Calculated properties

| Crystal | Method | Remark | Computed gate dielectric bandgap [eV] |
|---|---|---|---|
| Nd0.6Al0.4O1.5/GaN stack | dielectric-dependent PBE0 | a learned potential made the glass; 4f levels left out | 5.83 |
| Sr0.9Zr0.1O1.1/4H-SiC stack | dielectric-dependent PBE0 | a learned potential made the glass | 4.45 |
| Tb2O3/GaN stack | dielectric-dependent PBE0 | a learned potential made the glass; 4f levels left out | 5.16 |
| Ta2O5/GaN stack | dielectric-dependent PBE0 | a learned potential made the glass | 5.68 |